{"compound": "Mo1 S2 Se1 Te1 V1", "space_group": "#6", "method": "r2SCAN+D3(BJ)", "remark": "doubtful: it includes the strain energy of another functional's geometry", "energy of mixing from VMoS2Te2 and VMoS2Se2 in the R3m structure [meV/atom]": -2.810}